Computed values

compound, symmetry, case, theory, remark, result
Zn4S3Te, R3m, -, PBEsol, -, calculated energy gap between occupied and unoccupied states 0.149 eV
VRu3, P63/mmc, "(0001) surface, 4.2 Å film", HISS, -, work function Φ 4.6 eV
SnCuSb, P3m1, "(11-20) face, 10.1 Å slab", PBEsol, -, D(E) averaged from about 0.2 eV below to about 0.2 eV above E_F 0.400 states/eV per atom
NbHf3CN2, Imm2, "(010) face, 11.3 Å slab", PBEsol, -, surface formation energy 1.7 J m-2
Ba8Sb5Te, I-4, -, OFR2, -, D(E) averaged from about 0.4 eV below to about 0.4 eV above E_F 0.787 states/eV per atom
AlGaIn2As4, P3m1, "Ge_In center (site 1 of 2), on 1 of 8 sublattice sites", r²SCAN, -, lattice parameter a 4.149 angstrom; c lattice constant 13.66 angstrom; average distance from the dopant site to its 4 nearest neighbors 2.517 angstrom; relative change in volume per atom -0.577 %
CuNi2Co2, -, "thin film exposing the (10-10) face, ~8 Å thick, indexed on the ordered crystal's axes, outermost Ni replaced by Ir", r²SCAN, -, D(E) averaged from about 0.2 eV below to about 0.2 eV above E_F 0.748 states/eV per atom; near-E_F spin polarization -57.23 %; largest single-site spin moment (m_max) 2.132 μB
NiZr2GeSi, C2/m, -, vdW-DF3-opt2, -, atomic volume 16 Å³/atom
Al2AsSb, Pmc21, "(010) face, 7.2 Å slab", r²SCAN+D3(BJ), -, "calculated direct gap E_g,dir 1.056 eV"
galena (PbS), Fm-3m, "W_Pb center, on 1 of 16 sublattice sites", vdW-DF2, -, substitution energy E_sub 3.5 eV
Cd3Hg2Se2Te3, Cm, -, HSE06, -, formation energy -0.5 eV per atom
CuMn2Sn2, Pmma, "Al substituting for Sn (6-fold site), 25% Al", optB86b-vdW, -, D(E) averaged from about 0.4 eV below to about 0.4 eV above E_F 0.739 states/eV per atom; near-E_F spin polarization -23.05 %; total spin moment m_s of the cell 10.01 μB; largest single-site spin moment (m_max) 2.800 μB
Ru2WTa3, P4/mmm, "(101) face, 6.0 Å slab", r²SCAN+SOC, -, work function Φ 4.3 eV
V4CrMn, P4/mmm, "(110) surface, 8.1 Å film", HSE06, -, calculated E_gap 0.0 eV
TiPt3S8, P-3m1, "Sb substituting for Pt (site 1 of 2), 1 in 12", rVV10, -, substitution energy E_sub 0.9 eV
AgCuCdSiTe4, I-4, -, r²SCAN, -, lattice parameter a 6.262 angstrom; c lattice constant 12.11 angstrom
La2ScAlO6, P21/c, "Sr substituting for Sc, 1 in 4", PBEsol, doubtful, total spin moment m_s of the cell 0.475 μB; largest single-site spin moment (m_max) 0.061 μB
Sn2Cd3MgO8, Pm, -, TASK, -, calculated E_gap 2.5 eV
Ta4Cr2C3, P3m1, "Nb substituting for Ta (site 4 of 4), 1 in 16", r²SCAN+SOC, -, D(E) averaged from about 0.4 eV below to about 0.4 eV above E_F 0.408 states/eV per atom
Hf3ScN2, P-3m1, -, HSE06, -, D(E) averaged from about 0.4 eV below to about 0.4 eV above E_F 0.520 states/eV per atom
Nb10Mo, C2/m, "(001) surface, 12.3 Å film", HSE06, -, work function Φ 3.8 eV
Pd4Sr2P3, I-4m2, -, r²SCAN, -, D(E) averaged from about 0.2 eV below to about 0.2 eV above E_F 0.439 states/eV per atom
Si4CGe3, P-4m2, "P_Ge center (site 1 of 2), on 1 of 12 sublattice sites", AM05, -, D(E) averaged from about 0.4 eV below to about 0.4 eV above E_F 0.145 states/eV per atom
MnBaP, P4/nmm, "(100) face, 7.5 Å slab", HSE03, doubtful, work function Φ 2.8 eV